Compound  Symmetry  Functional  Magnetic moment [μB/atom]
PtCo2Nb3Si3  #156  DFT-LDA  0.00